harmonic transition-state theory on optB88-vdW//rev-vdW-DF2 run on reaction AlCpI* → AlI* + (Cp)* on Al/Cu-terminated η2-CuAl(001) (axes b < c < a) (remark: the same calculation in rev-vdW-DF2 missed its lab check on barriers; an adsorbate has partly split; the saddle has no imaginary mode on a rigid slab) finished: log10 of the rate constant of the forward reaction in s⁻¹ at 200 °C = 10.4, log10 of the rate constant of the forward reaction in s⁻¹ at 300 °C = 10.4, log10 of the rate constant of the forward reaction in s⁻¹ at 400 °C = 10.4
harmonic transition-state theory on RPBE//rev-vdW-DF2 run on C2H2_ads → 2 CH_ads on HfSi(210) (Si termination, b < c < a) finished: log10 of the rate constant of the forward reaction in s⁻¹ at 200 °C = 0.6, log10 of the rate constant of the forward reaction in s⁻¹ at 300 °C = 2.9, log10 of the rate constant of the forward reaction in s⁻¹ at 400 °C = 4.5, common logarithm of the rate constant of the back reaction in s⁻¹ per site, at 300 °C and unit coverages = 1.6, reactive sticking coefficient at 300 °C (log10) = -0.7
harmonic transition-state theory on optB88-vdW//rev-vdW-DF2 run on reaction Ru(Me-amd)2(CO)2* → Ru(Me-amd)2(CO)* + CO* on Ru(10-15) precovered with 5.9 CH3 per nm², 1.69 nm² cell, Me-amd: N,N'-dimethylacetamidinate (remark: the same calculation in rev-vdW-DF2 missed its lab check on clean surfaces' barriers; the layer rearranges into a higher form than its reference, and a lower one may exist; the saddle has no imaginary mode on a rigid slab; the search may have missed a lower arrangement of the layer; may be too fast, as any rise to the separated fragments isn't counted) finished: log10 of the rate constant of the forward reaction in s⁻¹ at 200 °C = 8.1, log10 of the rate constant of the forward reaction in s⁻¹ at 300 °C = 8.9, log10 of the rate constant of the forward reaction in s⁻¹ at 400 °C = 9.5
harmonic transition-state theory on r²SCAN+rVV10//rev-vdW-DF2 run on MoCl4–O bond-breaking step MoOCl4* → MoCl4* + O* on Si-terminated t-MoSi2(112) with 3.2 N(CH3)2 nm⁻² preadsorbed, cell cross-section 1.24 nm^2 (remark: the same calculation in rev-vdW-DF2 missed its lab check on clean surfaces' barriers; only an estimate, as no saddle converged; may be too fast, as any rise to the separated fragments isn't counted) finished: log10 of the rate constant of the forward reaction in s⁻¹ at 200 °C = 8.9, log10 of the rate constant of the forward reaction in s⁻¹ at 300 °C = 9.5, log10 of the rate constant of the forward reaction in s⁻¹ at 400 °C = 9.9, log10 of the reactive sticking coefficient at 300 °C, neglecting site blocking by the layer = 0.0